First-principles data

Q: What does DFT-PBEsol give for a neutral Zn vacancy in Ni3Zn in I4/mmm (32-atom cell, Ni-rich)?
A: The formation enthalpy is 1.99 eV.

Q: What does hybrid DFT (HSE06) give for a neutral Ag vacancy (site 5 of 7) in triclinic Ag-Al compound Ag₇Al₃ in P1 (30-atom cell, Al-rich) (remark: doubtful: it includes the strain energy of another functional's geometry)?
A: The formation enthalpy is 0.67 eV.

Q: What does hybrid DFT (HSE06) give for a neutral Ge vacancy (site 1 of 4) in orthorhombic ordered Ge₀.₆₂₅Si₀.₃₇₅ in Amm2 (48-atom cell, Ge-rich) (remark: doubtful: it includes the strain energy of another functional's geometry)?
A: The formation enthalpy is 3.92 eV.

Task: estimate the MS-PBEl result for a neutral In-on-Pd antisite (site 3 of 5) in ZrPd14In in P4/mmm (32-atom cell, from the pure elements) (remark: doubtful: it includes the strain energy of another functional's geometry).
Answer: formation enthalpy -1.75 eV

Task: estimate the DFT (r2SCAN) result for a neutral Hf-on-Ti antisite (next to 3 C and 3 N) in HfTi3C2N2 in R-3m (32-atom cell, from the pure elements).
Answer: formation enthalpy 0.10 eV

Q: What does hybrid DFT (HSE06) give for a neutral C vacancy (next to 4 Si) in monoclinic ordered Ge₂.₅Si₄.₅C in Pm (32-atom cell, from the pure elements) (remark: doubtful: it includes the strain energy of another functional's geometry)?
A: The formation enthalpy is 1.36 eV.

Task: estimate the vdW-DF-cx result for a neutral O vacancy (next to 2 Hf) in SrSnHf2O6 in R3 (30-atom cell, from the pure elements) (remark: doubtful: it includes the strain energy of another functional's geometry).
Answer: formation enthalpy 6.36 eV

Q: What does DFT (r2SCAN) give for a neutral Cu interstitial in Y2CS in R-3m (28-atom cell, from the pure elements)?
A: The formation enthalpy is 2.31 eV.

Task: estimate the AM05 result for neutral Hf on the Pt site in cubic Mg-Hf-Pt-Pd compound MgHfPtPd in F-43m (32-atom cell, from the pure elements) (remark: doubtful: it includes the strain energy of another functional's geometry).
Answer: formation enthalpy 3.57 eV

Task: estimate the r2SCAN+rVV10 result for neutral Al on the Co site in tetragonal Co-Ni-Cu-Al compound CoNiCu₃Al₅ in P4mm (40-atom cell, from the pure elements).
Answer: formation enthalpy 2.27 eV

Q: What does DFT (r2SCAN) give for a neutral Ca vacancy in trigonal calcium lanthanum aluminum silicide (CaLaAl₂Si₂) in P-3m1 (24-atom cell, from the pure elements)?
A: The formation enthalpy is 2.93 eV.

Q: What does optB88-vdW give for neutral Pb on the Bi site in rhombohedral lead bismuth sulfide (PbBi₂S₄) in R-3m (28-atom cell, from the pure elements) (remark: doubtful: it includes the strain energy of another functional's geometry)?
A: The formation enthalpy is 0.32 eV.